{"compound": "ordered SrSe0.5Te0.5", "space_group": "R-3m", "method": "DFT (r2SCAN)", "static ε_r": 10.6}
{"compound": "BiMgKCl6", "space_group": "P312", "method": "r2SCAN+D3(BJ)-ATM", "static ε_r": 7.7}
{"compound": "NbNaK2O4", "space_group": "I-4", "method": "DFT-PBEsol", "static ε_r": 6.4}
{"compound": "KAsF6 (potassium hexafluoroarsenate(V))", "space_group": "R-3", "method": "DFT (r2SCAN)", "static ε_r": 5.2}
{"compound": "Cs3Au2I", "space_group": "P4/mmm", "method": "DFT-PBEsol", "static ε_r": 8.8}
{"compound": "InHOSe", "space_group": "P2_1/m", "method": "DFT (r2SCAN)", "static ε_r": 10.0}
{"compound": "Mg2CaH6", "space_group": "P4/mmm", "method": "DFT (LDA)", "static ε_r": 12.6}
{"compound": "Ba2BN2Br", "space_group": "R-3m", "system": "on the lattice of Ba2BN2Cl", "method": "DFT-PBEsol", "static ε_r": 8.3}
{"compound": "CsKCa2Sb2", "space_group": "P4mm", "method": "DFT (r2SCAN)", "static ε_r": 11.8}
{"compound": "BiNaSeTe", "space_group": "R3m", "method": "DFT-PBEsol", "static ε_r": 37.5}
{"compound": "IrLiS2", "space_group": "P-3m1", "method": "r2SCAN+D3(BJ)-ATM", "static ε_r": 14.2}
{"compound": "brownmillerite In2Sr2O5", "space_group": "Ima2", "system": "uniaxial [001] strain of +2%, laterally clamped", "method": "DFT (r2SCAN)", "static ε_r": 13.8}